With PBEsol, we obtain for Cu4 V1 in C2/m, No. 12 (remark: not the ground state) a net magnetization of 0.00 μB/atom.
With AM05+SOC, we obtain for TiN in P-6m2 (on the lattice of MoN) a net magnetization of 0.25 μB/atom.
Calculations on Co3 V2 in I4/mmm, No. 139 (pressurized to 16 GPa) with AM05 yield a net magnetization of 0.35 μB/atom.
Calculations on C1 Co2 Ru1 Sc1 in P4/mmm, No. 123 (+1% (001) biaxial strain) with r2SCAN yield a net magnetization of 0.33 μB/atom.